DFT results

At the r²SCAN level, As substituting for Te in ZnTe (P6422) (16.7% As) shows a calculated widest band gap in the vicinity of the Fermi level of 0.771 eV and a calculated E_LUMO − E_HOMO of 0.000 eV. Experimentally, undoped ZnTe (F-43m) has a band gap of 2.28 eV (298 K).
At the GGA-PBEsol level, Ga₂AlP₃ (Cm) (remark: doubtful: it relaxed to a cell whose proportions differ from the given one's by over 8%) shows a calculated widest band gap in the vicinity of the Fermi level of 1.479 eV and a calculated E_LUMO − E_HOMO of 1.479 eV.
According to HSE06@PBE, a neutral Si vacancy defect in sinoite (disilicon dinitride oxide) (supercell size: 30 atoms) has a calculated widest band gap in the vicinity of the Fermi level of 4.047 eV, a calculated E_LUMO − E_HOMO of 0.996 eV, a total spin magnetic moment of the cell of 4 μB and a highest spin moment of any atom of 0.363 μB.
According to revPBE, F substituting for O in rutile TiO2 (P42/mnm) (under -1.2% of biaxial strain in the (001) plane, 1 in 16) has a calculated widest band gap in the vicinity of the Fermi level of 2.074 eV and a calculated E_LUMO − E_HOMO of 0.000 eV. As measured, undoped TiO2 (rutile, P42/mnm) has a band gap of 3.05 eV (298 K).